Calculated properties

Formula	Symmetry	System	Functional	Result
Mg$_{2}$ZrCu	I4/mmm	-	PBEsol	lowest optical phonon at the zone centre (negative if imaginary) 77.28 cm⁻¹; resistivity from phonons at 300 K (in the basal plane) 33.59 μΩ cm; resistivity from phonons at 300 K (along c) 40.47 μΩ cm; electron-phonon coupling constant λ 0.320; electrons' mean free path at 300 K 7.297 nm
Rb2SrCd2O4	C2/m	-	PBEsol	lowest optical phonon at the zone centre (negative if imaginary) 66.44 cm⁻¹; mean electronic relative permittivity 3.870; long-wavelength refractive index (mean over directions) 1.967
Pd$_{2}$Ni	I4/mmm	-	EAM (force field)	lowest optical phonon at the zone centre (negative if imaginary) 116.5 cm⁻¹
Ir$_{4}$As$_{4}$Se$_{3}$S	R3	-	r2SCAN	lowest optical phonon at the zone centre (negative if imaginary) 119.5 cm⁻¹
rock-salt titanium carbide	Fm$\bar{3}$m	uniaxial [111] strain of +2%, laterally clamped	PBEsol	lowest optical phonon at the zone centre (negative if imaginary) 514.9 cm⁻¹
ZrNiCuIn	F-43m	-	HSE06	lowest optical phonon at the zone centre (negative if imaginary) 124.0 cm⁻¹
MgGaPd$_{2}$	Fm$\bar{3}$m	-	r2SCAN	lowest optical phonon at the zone centre (negative if imaginary) 115.5 cm⁻¹
LaGe$_{5}$	Immm	-	LDA	lowest optical phonon at the zone centre (negative if imaginary) 80.72 cm⁻¹